Simulation summary

| Crystal | Space group | System | Functional | Remark | Result |
|---|---|---|---|---|---|
| cubic diamond (carbon) | - | nearest-neighbor Mg_C–N_C pair, charge 0, spin 1/2, about Cs symmetry, nucleus: C with 4 C at 1.48 to 1.55 Å, 1.48 Å from the atom with the most spin | HSE06 | - | carbon-13 contact hyperfine coupling -18.2 MHz; dipolar part of the ¹³C hyperfine interaction, (A∥ − A_iso)/2 1.65 MHz; site spin magnetisation (Voronoi-cell integration) 0.000 electrons; s-projected spin magnetization within the atom's PAW sphere -0.003 electrons; p-orbital spin population in the atom's PAW sphere -0.006 electrons |
| 4H-silicon carbide | P63mc, hexagonal | nearest-neighbor Ga_Si–Ti_Si pair, 4H polytype, charge 0, spin 1/2, on the hexagonal site of Si and the quasi-cubic site of Si, about Cs symmetry, nucleus: C with 4 Si at 1.89 to 1.90 Å, 3.0 Å from the atom with the most spin, mean of 2 alike | r²SCAN on HSE06 geometries | probably depends on the cell's size; in a test radical the isotropic part was over 25% off the all-electron value | carbon-13 contact hyperfine coupling 11.5 MHz; dipolar part of the ¹³C hyperfine interaction, (A∥ − A_iso)/2 7.66 MHz |